Computed values

We ran GGA-PBEsol on Pb2SbVO6 (Pmm2) (+1% uniaxial strain along [010], other dimensions held) and found that its density of states within about 0.2 eV of the Fermi level is 0.302 states/eV per atom, its spin polarisation near the Fermi level is 80.53 %, its largest spin moment on one atom is 1.124 μB, its energy relative to the unstrained cell is 0.704 meV/atom and its uniaxial stress, positive in tension is 2.079 GPa.